First-principles data

Compound & Case & Method & r(Pt–F) of the scissile bond [angstrom] & Pt–F Mayer BO (bond cleaved in the reaction) & r(Si–N) of the scissile bond [angstrom] & Si–N Mayer BO (bond cleaved in the reaction) & Pt–N distance (bond formed in the reaction) [angstrom] & Mayer bond order of the Pt–N bond formed in the reaction \\
\hline
prereaction complex for the ligand exchange PtF$_{6}$(g) + SiH$_{3}$N(CH$_{3}$)$_{2}$(g) → Pt(N(CH$_{3}$)$_{2}$)F$_{5}$(g) + SiH$_{3}$F(g) & triplet state & ωB97X-D3(BJ) & 1.98 & 0.50 & 1.83 & 0.79 & 3.61 & 0.00 \\